Calculated properties

intermetallic FeCo2Pt3(110) surface (P4/mmm, No. 123), d_slab = 3.8 Å by MACE-MPA-0 (machine-learned potential) -> surface energy 2.0 J m⁻²
GeSb2Se4 (R3m) by LDA -> elastic stiffness c44 40.54 GPa, Poisson's ratio (Hill) 0.232